polar Pca2₁ Hf0.5Zr0.5O2 containing Ga on 6.25% of cation sites together with compensating O-site vacancies on 1.56% of O sites, (111) film, 0% biaxial strain, one Hf15Zr15Ga2O63 SQS, lowest-barrier unconstrained switching path found, 32 f.u.; r2SCAN+rVV10; volume per cation site (TS) 33.56 Å3; theoretical VBM–CBM gap (at the transition state) 4.08 eV
sphalerite-type AlN with Zn and Si occupying 8.33% and 8.33% of the cation sublattice, respectively, stress-free, Al40Zn4Si4N48 SQS supercell, one configuration; r2SCAN+rVV10; V per cation 20.77 Å3
sphalerite-type GaN with B occupying 2.08% of the cation sublattice, stress-free, Ga47BN48 SQS supercell, one configuration; r2SCAN+rVV10; V per cation 22.34 Å3
In/Ta co-substituted Pca2₁ HfO2 (In on 3.12% of cation sites, Ta on 3.12% of cation sites), stress-free, Hf30InTaO64 SQS supercell, one configuration; r2SCAN+rVV10; V per cation 33.10 Å3; mean polar displacement of the anions from their fluorite sites 0.286 Å
polar Pca2₁ HfO2 containing Cd on 9.38% of cation sites together with compensating O-site vacancies on 4.69% of O sites, zero stress, single Hf29Cd3O61 SQS, homogeneous polarization switching via Pbcm, O ions crossing the cation planes; r2SCAN+rVV10 (remark: includes an atom's hop to another site); volume per cation site (TS) 32.73 Å3; theoretical VBM–CBM gap (at the transition state) 3.55 eV
ZrO2 (polar orthorhombic, Pca2_1) co-doped with Al on 3.12% and Y on 3.12% of cation sites, with charge-compensating vacancies on 1.56% of the O sublattice, stress-free, one Zr30AlYO63 SQS, homogeneous ferroelectric reversal along the tetragonal-mediated path; r2SCAN+rVV10; volume per cation site (TS) 34.05 Å3; theoretical VBM–CBM gap (at the transition state) 4.30 eV
tetragonal (P42/nmc) HfO2 with Ce on 9.38% of the cation sites, stress-free, one quasi-random Hf29Ce3O64 cell; r2SCAN+rVV10; V per cation 33.59 Å3
polar Pca2₁ phase of ZrO2 with 9.38 cat.% Ce, stress-free, Zr29Ce3O64 SQS supercell, one configuration; r2SCAN+rVV10; V per cation 34.62 Å3; mean polar displacement of the anions from their fluorite sites 0.270 Å
polar Pca2₁ HfO2 containing Sr on 3.12% of cation sites together with compensating O-site vacancies on 1.56% of O sites, (111) film, +2% biaxial strain, one Hf31SrO63 SQS, lowest-barrier unconstrained switching path found, 32 f.u.; r2SCAN+rVV10; volume per cation site (TS) 33.94 Å3; theoretical VBM–CBM gap (at the transition state) 4.50 eV
gallium and niobium co-doped ZrO2, antipolar orthorhombic phase (Pbca), at 3.12% and 3.12% of cation sites, respectively, stress-free, Zr30GaNbO64 SQS supercell, one configuration; r2SCAN+rVV10; V per cation 33.39 Å3
Hf0.5Zr0.5O2 (polar orthorhombic, Pca2_1) co-doped with La on 3.12% and Al on 3.12% of cation sites, with charge-compensating vacancies on 1.56% of the O sublattice, fully relaxed at zero stress, one Hf15Zr15LaAlO63 special quasirandom structure, uniform switching path that exchanges the polar and spacer layers; r2SCAN+rVV10 (remark: the band's highest image may be no saddle; another path to the same state is lower); volume per cation site (TS) 35.94 Å3; theoretical VBM–CBM gap (at the transition state) 3.93 eV
polar orthorhombic (Pca21) ZrO2 with Fe on 12.5% of the cation sites and compensating vacancies on 3.12% of the O sites, stress-free, one quasi-random Zr28Fe4O62 cell, uniform polarization reversal with the polar and spacer layers swapping roles; r2SCAN+rVV10; volume per cation site (TS) 33.66 Å3; theoretical VBM–CBM gap (at the transition state) 1.92 eV
polar orthorhombic (Pca21) HfO2 with Al on 6.25% of the cation sites and compensating vacancies on 1.56% of the O sites, with the dopants filling adjacent cation planes in turn, normal to the polar phase's b axis, stress-free, Hf30Al2O63 cell, uniform polarization reversal through the tetragonal structure; r2SCAN+rVV10; volume per cation site (TS) 33.08 Å3; theoretical VBM–CBM gap (at the transition state) 4.45 eV
cation–anion codoped Pca2₁ Hf0.5Zr0.5O2 (La on 12.5% of cation sites, F on 6.25% of anion sites), zero pressure, single Hf14Zr14La4O60F4 SQS realization, lowest switching path found with all atoms free to move independently, 32 f.u.; r2SCAN+rVV10; volume per cation site (TS) 35.40 Å3; theoretical VBM–CBM gap (at the transition state) 4.51 eV
polar Pca2₁ phase of ZrO2 with 3.12 cat.% Sn, fully relaxed at zero stress, one Zr31SnO64 special quasirandom structure, uniform switching path that exchanges the polar and spacer layers; r2SCAN+rVV10 (remark: the band's highest image may be no saddle; another path to the same state is lower); volume per cation site (TS) 36.79 Å3; theoretical VBM–CBM gap (at the transition state) 4.71 eV
polar Pca2₁ HfO2 containing Sc on 6.25% of cation sites together with compensating O-site vacancies on 1.56% of O sites, (111) film, +3% biaxial strain, one Hf30Sc2O63 SQS; r2SCAN+rVV10; V per cation 34.25 Å3; mean polar displacement of the anions from their fluorite sites 0.227 Å; (σ_xx + σ_yy)/2 with z along the plane normal, tensile positive 8.6 GPa